Simulation summary

When BaPt2Ag2 (I4/mmm) is calculated with DFT-PBE, the net spin moment is 0.00 μ_B/atom.
We ran DFT-r2SCAN on NaS2Tm (R-3m) (remark: 4f moments left out) and found that its net spin moment is 0.00 μ_B/atom.
We ran DFT-r2SCAN on weberite-type calcium pyroantimonate and found that its net spin moment is 0.00 μ_B/atom.
When La3O6Sc (Ia-3) is calculated with DFT-r2SCAN, the net spin moment is 0.00 μ_B/atom.
We ran DFT-r2SCAN on Ag11Sb (P-3m1) and found that its net spin moment is 0.00 μ_B/atom.
We ran DFT-PBE on AuCa (Pm-3m) and found that its net spin moment is 0.00 μ_B/atom.
When BaMn2O3 (Immm) is calculated with r²SCAN+U, the net spin moment is 0.00 μ_B/atom.
We ran DFT-r2SCAN on B2MoP4 (P3m1) and found that its net spin moment is 0.00 μ_B/atom.
We ran r²SCAN+rVV10 on Br6PbTh (P-6) and found that its net spin moment is 0.00 μ_B/atom.
We ran DFT-r2SCAN on Ce2N2Te (I4/mmm) and found that its net spin moment is 0.00 μ_B/atom.
When Ba3LaBi2 (Immm) is calculated with DFT-PBE, the net spin moment is 0.00 μ_B/atom.
When C2Li (P6/mmm) is calculated with DFT-PBE, the net spin moment is 0.00 μ_B/atom.
When IrTe2 (Pnma) is calculated with DFT-r2SCAN, the net spin moment is 0.00 μ_B/atom.
When LaN2Zr (P4/nmm) is calculated with DFT-r2SCAN, the net spin moment is 0.00 μ_B/atom.
We ran r²SCAN+rVV10 on AsHfS4 (Pm) and found that its net spin moment is 0.00 μ_B/atom.
When CaLi3MnN3 (R-3) is calculated with DFT-r2SCAN, the net spin moment is 0.00 μ_B/atom.